PBE0-D3(BJ)//ωB97X-D3(BJ) run on the gas-phase ligand exchange TiCpCl3 + Al(CH3)3 → Ti(CH3)CpCl2 + Al(CH3)2Cl (remark: not checked against measurements) finished: ΔHTS (298 K, singlet, step 2 of 2, vs. separated reactants) = 0.3 kJ/mol
PBEsol ΔSCF on r2SCAN+rVV10 geometries run on a-Al2O3 with OH coverage of 7.2 nm⁻², surface O atom (bonded to H and Al, and to In of the adsorbate; level with the adsorbate-free surface's top heavy atom) beside intact adsorbed InMe3, coverage 0.90 per nm² (remark: its lab check passed, but had no case like this; one small patch, and a learned potential made the glass; the surface is metastable, as it has a lower form; at best metastable, as a reacted form is lower; a bond of the surface opens) finished: O 1s XPS binding energy referred to the vacuum level of the surface before adsorption and calibrated to a single measured peak = 536.86 eV, XPS chemical shift of O 1s from the substrate component = 0.82 eV
HSE06 run on monoclinic HfO2 (P21/c), La on Hf's site, net spin 1 μB at charge 0 and 0 μB at charge -1 (remark: such values missed their lab check) finished: effective mode energy in charge state 0, one-dimensional 0/-1 configuration coordinate = 26 meV, energy released on relaxing charge state -1 from the equilibrium geometry of charge state 0 to its own = 1.55 eV, Huang-Rhys parameter for charge state -1, from the relaxed geometry of charge state 0 = 48, effective mode energy in charge state -1, one-dimensional 0/-1 configuration coordinate = 28 meV, FWHM at 0 K of the luminescence from electron capture by a centre of charge 0 = 0.61 eV
rev-vdW-DF2 run on Ni in place of one Rh atom 0.7 Å below the stepped Rh(211) surface finished: h_Ni above the clean-surface top atomic plane = -0.78 Å, off-site displacement of Ni = 0.06 Å, nearest-neighbor Ni–Rh distance = 2.59 Å, Ni Bader charge = 0.15 e, maximal displacement magnitude among host atoms = 0.08 Å
r2SCAN+rVV10 run on one Hf atom on free-standing pristine monolayer 1T-SnS2, at its deepest site (remark: the spin state depends on the k-mesh) finished: Hirshfeld spin moment of Hf = 0.17 μB, total magnetization = 2 μB
HSE06 ΔSCF on r2SCAN geometries run on amorphous InZnO_x (In/Zn = 1/1), O atom (of a hydroxyl; neighbours Zn at 2.13 Å (which has 4 O), In at 2.19 Å (6 O), In at 2.20 Å (6 O); H at 1.010 Å; 1.01 Å from the defect) at interstitial H (charge +1; as a hydroxyl; nearest metals Zn at 2.4 Å, Zn at 2.6 Å, In at 2.6 Å, In at 2.8 Å and In at 3.0 Å) (remark: a learned potential made the glass; without the cell's charged background, about 0.2 eV higher per unit of positive charge) finished: O 1s core-level binding energy shift relative to the O average in the defect-free film = 1.41 eV
rev-vdW-DF2 run on CH3O adsorbed on Mo(111) finished: smallest bond length between O of the adsorbate and Mo of the surface = 2.10 Å, largest C-H bond length inside the adsorbate = 1.11 Å, length of the C–O bond in the adsorbed state = 1.42 Å
r2SCAN + Boltzmann transport with a constant relaxation time run on NiPd2Te2 (Ibam), r2SCAN structure, axes c < a < b (remark: this method missed its lab check on Hall coefficients for a constant mean free path; the mean Hall coefficient's sign depends on the scattering that is assumed) finished: weak-field ordinary Hall coefficient at 295 K with the magnetic field along the a axis = 6.92 ×10⁻¹⁰ m³/C, weak-field ordinary Hall coefficient at 295 K with the magnetic field along the b axis = -2.27 ×10⁻¹⁰ m³/C, ordinary Hall coefficient R0 in the low-field limit (T = 295 K, H ∥ c, negative for electrons) = 0.472 ×10⁻¹⁰ m³/C, directional mean of the ordinary Hall coefficient for ωcτ ≪ 1 at 295 K (RH < 0 for electrons) = 1.71 ×10⁻¹⁰ m³/C
HISS run on In vacancy with 2 added H atoms near the amorphous HfO2/amorphous In3GaZn2O8 interface, 3.2 Å into the amorphous In3GaZn2O8 from interface 1 (remark: one site in one model; not checked against measurements) finished: passivation energy gain relative to 2 free H atoms (positive = bound), for charge -1 both with and without the added atoms = 9.16 eV, energy released on binding 2 free H atoms, for EF = E_CBM of amorphous In3GaZn2O8 = 7.22 eV
r2SCAN + Boltzmann transport with a constant mean free path run on TaNiB2 (Pnma), r2SCAN structure, axes b < a < c (remark: this method missed its lab check; the bands' parts of the mean Hall coefficient nearly cancel, so unequal scattering could change even its sign; so anisotropic that a polycrystal's value can lie far from the mean) finished: apparent Hall density at T = 295 K based on the magnitude of the average RH = 1.57 ×10²² cm⁻³, μ_Hall/ℓ (T = 295 K, MFP ℓ in nm) = 1.78 cm² V⁻¹ s⁻¹
transition-state theory on CCSD(T)//PBE0-D3(BJ) run on gas-phase reaction AsH2(NEt2) → AsH + HNEt2 (remark: not checked against measurements; the products need a change of spin) finished: log10 of the high-pressure-limit rate constant in s⁻¹ at 200 °C = -5.5, log10 of the high-pressure-limit rate constant in s⁻¹ at 300 °C = -2.2, log10 of the high-pressure-limit rate constant in s⁻¹ at 400 °C = 0.1
rev-vdW-DF2 run on fully strained (unrelaxed in-plane) epitaxial Ti layer on Os(0001) (remark: the same calculation in r2SCAN+rVV10 missed its lab check on wetting) finished: energy per atom to add ML 1, referenced to strain-free bulk metal (negative if wetting) = -0.48 eV, energy cost per atom of growing monolayer 2 from strain-free bulk metal = 0.02 eV, energy cost per atom of growing monolayer 3 from strain-free bulk metal = 0.14 eV, change in surface energy on adding the first monolayer, relative to the bulk metal = -1.19 J m⁻², cohesive energy per atom of the first monolayer on the substrate, including film–substrate bonding, vs. free atoms (positive = bound) = 5.87 eV, energy of the substrate-capped first monolayer relative to the uncapped overlayer, per film atom = -0.24 eV
r2SCAN run on interstitial O in amorphous In-Ga-Zn-O with an In:Ga:Zn atomic ratio of 1:3:6, at a site where it rests at charge 0 as a peroxide ion, with O bonded to Ga at 1.88 Å, Zn at 2.04 Å, and O bonded to Ga at 1.99 Å, Zn at 2.00 Å (remark: a learned potential made the glass; not checked against measurements, and a related check on crystals missed; the RPA puts such levels lower in energy; one site in one model) finished: Ec − ε(0/-2) = 0.92 eV
r2SCAN with HSE06 band edges run on rhombohedral ZnInGaO4 (R3m), In-site vanadium, in the growth that favours it most, with chemical potentials relative to the elements of -3.46 eV for V and -1.26 eV for In (remark: not checked against measurements) finished: defect formation energy of the +2 charge state for EF at the valence band edge = -3.02 eV, defect formation energy of the +1 charge state for EF at the valence band edge = -1.62 eV, defect formation energy of the 0 charge state for EF at the valence band edge = 0.65 eV, energy of defect formation with the Fermi level at the gap centre = -0.11 eV
PBEsol ΔSCF on r2SCAN+rVV10 geometries run on ZrO2(-111) (monoclinic, hydroxylated, bridging OH at 4.5 nm⁻²), surface O atom (bonded to 3 Zr, and to Si of the adsorbate; 0.7 Å below the adsorbate-free surface's top heavy atom) beside reacted SiH2I2 (split into SiH2 (on O and Zr), I (on Zr) and I (with no bond to the surface)), coverage 0.75 per nm² (remark: its lab check passed, but had no case like this; other products may be lower) finished: O 1s XPS binding energy referred to the vacuum level of the surface before adsorption and calibrated to a single measured peak = 535.82 eV, XPS chemical shift of O 1s from the substrate component = 0.99 eV
BEEF-vdW on rescaled rev-vdW-DF2 geometries run on N_Si defect in the topmost plane of the Si-terminated (011) surface of PtSi, axes b < a < c, N relaxes off the site (remark: the same calculation in rev-vdW-DF2 missed its lab check on pure metals; reference state: a whole plane shifted sideways, so it may depend on the slab's size) finished: E_segr from a like site at 5.1 Å depth to this site (negative if exothermic) = -0.43 eV
HSE06 on r2SCAN geometries run on amorphous In-Ga-Zn oxide (In:Ga:Zn = 2:1:2), Zn atom (bonded to 4 O; 3.93 Å from the defect) at interstitial H (charge +1; as a hydroxyl; nearest metals In at 2.5 Å, Zn at 2.7 Å, In at 2.8 Å, Ga at 2.9 Å and In at 3.1 Å) (remark: such values missed their lab check; a learned potential made the glass) finished: electric quadrupole interaction constant C_Q(⁶⁷Zn) = 28.7 MHz
HSE06 run on quartz (SiO2) (P3221), Fe in an interstitial position, charge +2, spin 2, about C1 symmetry finished: total spin population on the Fe atoms = 3.74 electrons, total spin population on the O atoms = 0.25 electrons, total spin population on the Si atoms = 0.01 electrons
HSE06 on r2SCAN geometries run on amorphous Ga-Zn oxide (Ga:Zn = 2:1), O atom (bonded to 2 Ga and 2 Zn at 1.86 to 2.11 Å), defect-free, quenched sample 2 (remark: such values missed their lab check; a learned potential made the glass) finished: electric quadrupole coupling constant C_Q of the O-17 nucleus = 3.62 MHz
HSE06 (partly with r2SCAN force constants) + T-matrix and Boltzmann transport run on diamond (C), Zn in an interstitial position, charge -1, 1 unpaired electron, no free-carrier scattering (remark: the same calculation in r2SCAN missed its lab check on dopants that give free carriers; leaves out scattering by the defect's spin or reorientation; from a small supercell, whose images affect the defect strongly) finished: 300 K lattice thermal conductivity at a defect density of 1E17 cm-3 = 2580 W/(m K), kL (300 K, defect conc. 1e18 cm⁻³) = 2340 W/(m K), κL at 300 K with 1 × 10¹⁹ defects/cm³ = 1460 W/(m K), κph (T = 300 K, N_def = 1 × 10²⁰ cm⁻³) = 493 W/(m K)
LAK on r2SCAN geometries run on InGaZnO4:Sb (R3m, 11.1% substitution on the Zn site, [Sb] = 1.4×10²¹ cm⁻³), crystal with Ga and Zn in separate layers, periodic array of neutral dopants, at the undoped r2SCAN lattice, no spin-orbit coupling (remark: not checked against measurements) finished: calculated centre of gravity of the impurity band in the band gap above the top of the valence band = 1.43 eV, calculated in-gap impurity band minimum (energy above the VBM) = 1.06 eV, calculated E_max(in-gap impurity band) − Ev = 1.51 eV, electron filling of the in-gap dopant band = 100 %, weight of the in-gap impurity states on the Sb site = 30 %, in-gap IB weight on the NN atoms of Sb = 48 %
r2SCAN + transition-state theory run on oxygen vacancy in amorphous In–Ga–Zn–O (In:Ga:Zn = 1:3:2), 168-atom sample no. 8 (remark: a learned potential made the glass; not checked against measurements) finished: log10 D (cm²/s) at 100 °C, EF at the CBM, with trapping in charge state 0 = -22.2, log10 D (cm²/s) at 200 °C, EF at the CBM, with trapping in charge state 0 = -17.9, log10 D (cm²/s) at 300 °C, EF at the CBM, with trapping in charge state 0 = -15.1, log10 D (cm²/s) at 400 °C, EF at the CBM, with trapping in charge state 0 = -13.1
optB88-vdW//rev-vdW-DF2 run on Al(CH3CH(CH2)CH3)Cp adsorbed on Al/Rh-terminated RhAl(110) (remark: the same calculation in rev-vdW-DF2 missed its lab check) finished: reaction energy of formation from solid aluminum, gaseous CH4 and gaseous H2 = 5.77 eV
RPBE//rev-vdW-DF2 run on the reaction tmeda* → CH3N(CH2)CH2CH2N(CH3)CH3* + H* on Al/Ni-terminated NiAl(110), tmeda: tetramethylethylenediamine (remark: not checked against measurements) finished: reaction energy at infinite separation of the adsorbed species = 0.63 eV